First-principles data

r2SCAN ΔSCF on r2SCAN+rVV10 geometries run on dehydrated a-SiO2 surface carrying free OH groups (1.4 per nm²) alongside strained, exposed Si atoms, Cl atom (bonded to Mo; Cl-Mo 2.24 Å) of intact adsorbed MoOCl4, adsorbed at a surface density of 0.69 × 10¹⁴ per cm² (remark: not checked against measurements; one small patch, and a learned potential made the glass; the surface is metastable, as it has a lower form; at best metastable, as a reacted form is lower; less sure, as electrons probably drifted into a level that the hole pulls down) finished: core-level Cl 2p3/2 binding-energy shift (relative to Cl bonded to Mo in gaseous MoOCl4) = 0.22 eV, final-state (screening) part of the Cl 2p3/2 shift (relative to Cl bonded to Mo in gaseous MoOCl4) = -0.86 eV
r2SCAN ΔSCF on r2SCAN+rVV10 geometries run on H-terminated Si(100)-(2×1) (one H per dimer atom), Cl atom (in Cl3Sn; bonded to Sn; one of 3 alike) of reacted SnCl4 (split into Cl3Sn (on Si) and Cl (on Si)), adsorbed at a surface density of 0.85 × 10¹⁴ per cm² (remark: not checked against measurements; other products may be lower) finished: core-level Cl 2p3/2 binding-energy shift (relative to Cl bonded to Sn in gaseous SnCl4) = -2.93 eV, initial-state part of the Cl 2p3/2 shift (relative to Cl bonded to Sn in gaseous SnCl4) = -1.29 eV, final-state (screening) part of the Cl 2p3/2 shift (relative to Cl bonded to Sn in gaseous SnCl4) = -1.64 eV
RPBE ΔSCF on r2SCAN+rVV10 geometries run on adsorbate-free Ru(0001), Cl atom (bonded to Si, and to Ru of the surface; one of 2 alike) of intact adsorbed Si(nPr)Cl3, adsorbed at a surface density of 0.99 × 10¹⁴ per cm² (remark: not checked against measurements; at best metastable, as a reacted form is lower) finished: core-level Cl 2p3/2 binding-energy shift (relative to Cl bonded to Si in gaseous Si(nPr)Cl3, after adding the adsorbate-free surface's work function) = -0.87 eV
PBEsol ΔSCF on r2SCAN+rVV10 geometries run on Mo(110), with half a layer of O in threefold hollows (2×1), Cl atom (in Cl3Hf; bonded to Hf, and to 2 Mo of the surface) of reacted HfCl4 (split into Cl3Hf (on Mo and O) and Cl (on Mo)), coverage 0.89 per nm² (remark: not checked against measurements; other products may be lower) finished: core-level Cl 2p3/2 binding-energy shift (relative to Cl bonded to Hf in gaseous HfCl4, after adding the adsorbate-free surface's work function) = -1.94 eV
r2SCAN ΔSCF on r2SCAN+rVV10 geometries run on hydroxylated α-Al2O3(0001), with 15.3 bridging OH per nm², Cl atom (bonded to Zn; accepting an H bond from O; one of 2 alike) of intact adsorbed ZnCl2, coverage 0.73 per nm² (remark: not checked against measurements) finished: core-level Cl 2p3/2 binding-energy shift (relative to Cl bonded to Zn in gaseous ZnCl2) = -3.60 eV, initial-state part of the Cl 2p3/2 shift (relative to Cl bonded to Zn in gaseous ZnCl2) = -2.55 eV, final-state (screening) part of the Cl 2p3/2 shift (relative to Cl bonded to Zn in gaseous ZnCl2) = -1.05 eV
r2SCAN ΔSCF on r2SCAN+rVV10 geometries run on monoclinic HfO2(001) after amination, with bridge-bonded NH2 at 3.8 nm⁻² and bridge-bonded OH at 3.8 nm⁻², Cl atom (in Cl3Hf; bonded to Hf, and to Hf of the surface; accepting an H bond from N) of the adsorbed product of the step N-H* + HfCl4 → N-HfCl3* + HCl, adsorbed at a surface density of 0.95 × 10¹⁴ per cm² (remark: not checked against measurements; the surface is metastable, as it has a lower form; the product may have lower forms) finished: core-level Cl 2p3/2 binding-energy shift (relative to Cl bonded to Hf in gaseous HfCl4) = -2.99 eV, initial-state part of the Cl 2p3/2 shift (relative to Cl bonded to Hf in gaseous HfCl4) = -1.73 eV, final-state (screening) part of the Cl 2p3/2 shift (relative to Cl bonded to Hf in gaseous HfCl4) = -1.26 eV
PBEsol ΔSCF on r2SCAN+rVV10 geometries run on clean RuAl(110) surface, Cl atom (bonded to B, and to Ru of the surface; one of 2 alike) of intact adsorbed BCl3, adsorbed at a surface density of 1.00 × 10¹⁴ per cm² (remark: not checked against measurements; at best metastable, as a reacted form is lower) finished: core-level Cl 2p3/2 binding-energy shift (relative to Cl bonded to B in gaseous BCl3, after adding the adsorbate-free surface's work function) = -1.41 eV
PBEsol ΔSCF on r2SCAN+rVV10 geometries run on adsorbate-free β-Si3N4(0001), Cl atom (bonded to Si of the surface) of reacted SiCl4 (split into Cl3Si (on N and Si) and Cl (on Si)), adsorbed at a surface density of 0.67 × 10¹⁴ per cm² (remark: not checked against measurements; the surface is metastable, as it has a lower form; other products may be lower) finished: core-level Cl 2p3/2 binding-energy shift (relative to Cl bonded to Si in gaseous SiCl4) = -1.70 eV
RPBE ΔSCF on r2SCAN+rVV10 geometries run on NiSi(010) (clean surface, Pnma indexing, b = shortest axis), Cl atom (bonded to Ta; Cl-Ta 2.35 Å) of intact adsorbed TaCl5, adsorbed at a surface density of 0.89 × 10¹⁴ per cm² (remark: not checked against measurements; the thin slab distorts; the surface is metastable, as it has a lower form; at best metastable, as a reacted form is lower; a charge-transfer final state, so the main line may lie higher) finished: core-level Cl 2p3/2 binding-energy shift (relative to Cl bonded to Ta in gaseous TaCl5, 2.27 Å from its heavy neighbour, after adding the adsorbate-free surface's work function) = -3.44 eV
RPBE ΔSCF on r2SCAN+rVV10 geometries run on Ir(111) surface with a 1/4 ML (2×2) oxygen overlayer in fcc hollow sites, Cl atom (bonded to 2 Ir of the surface) of reacted Cl2 (split into 2 × Cl (on Ir)), adsorbed at a surface density of 0.98 × 10¹⁴ per cm² (remark: not checked against measurements; other products may be lower) finished: core-level Cl 2p3/2 binding-energy shift (relative to Cl bonded to Cl in gaseous Cl2, after adding the adsorbate-free surface's work function) = -4.30 eV
PBEsol ΔSCF on r2SCAN+rVV10 geometries run on TiN(111) with a mixed O/OH termination (O:OH = 2:1) filling all sites of the next N layer, Cl atom (bonded to Mo, and to Ti of the surface; accepting an H bond from O; one of 2 alike) of intact adsorbed MoCl5, adsorbed at a surface density of 1.08 × 10¹⁴ per cm² (remark: not checked against measurements; an idealized termination; may be in another magnetic state; a bond of the surface opens) finished: core-level Cl 2p3/2 binding-energy shift (relative to Cl bonded to H in gaseous HCl, after adding the adsorbate-free surface's work function) = -5.85 eV